DFT-r2SCAN predicts that Ti8ZnBi2 (space group C2/m) has a Bi 6p PDOS per atom integrated over occupied states of 3.8 and a Bi 6p-band center vs. E_F (occupied states) of -3.50 eV.